Calculated properties

## F interstitial at the asymmetric Σ75 (3 $\bar{4}$ 0)/(2 $\bar{1}$1 10) grain boundary in fcc Cu (misorientation 52.2°), 62 sites prescreened with a machine-learned potential, this one at rank 1 from the most stable, 1.04 solute atoms per square nanometre
PBEsol results
remark: not checked against measurements
segregation energy from its most stable site in bulk Cu (negative if bound): -1.27 eV